PBEsol gives a (010) slab of SnZn$_5$Sc$_6$ (parent-cubic {110} orientation, thickness of about 7 Å, with replacement of the outermost scandium by zirconium) an avg. NN distance r$_{NN}$ of 2.864 Å, a vertical distance between the top and bottom atoms of 4.845 Å and a distance from a substituted site to the nearest host atom in the film of 2.838 Å. PBEsol predicts that Bi$_3$Ni(0 1 0) surface (space group Pnma) (4.1 Å thin film) has an avg. NN distance r$_{NN}$ of 2.627 Å, an extent of the slab's atomic coordinates along the surface normal of 3.341 Å and a separation of the closest pair of atoms of 2.577 Å. PBEsol predicts that a (110) slab of AlGaCo$_2$ (≈8 Å thick, Al → Mn substitution at the outermost Al sites) has an avg. NN distance r$_{NN}$ of 2.406 Å, a vertical distance between the top and bottom atoms of 6.402 Å and a distance from a substituted site to the nearest host atom in the film of 2.438 Å. PBEsol gives Ni$_2$Pd$_3$Co$_2$(11$\bar{2}$0) surface (space group R3m) (5.2 Å thin film) an avg. NN distance r$_{NN}$ of 2.403 Å, an extent of the slab's atomic coordinates along the surface normal of 4.161 Å and a separation of the closest pair of atoms of 2.305 Å.